Computed values

Compound	Symmetry	Method	Remark	Magnetic moment per atom [μ_B/atom]
NdTl intermetallic	#141	PBE	4f moments left out	0.00
Th3Pt3Bi4 intermetallic	#107	r²SCAN	-	0.00
Li2IrSn2	I41/amd	r²SCAN	-	0.00
Co3TiSe4 (cobalt titanium selenide)	#81	r²SCAN+rVV10	-	0.00
Sc(OH)2Br	#33	r²SCAN+rVV10	-	0.00
TiFeH6 (titanium iron hydride)	#216	r²SCAN	-	0.00
NbSCl	#11	r²SCAN+rVV10	-	0.00
Cs3Au3SbAs	#160	r²SCAN+rVV10	-	0.00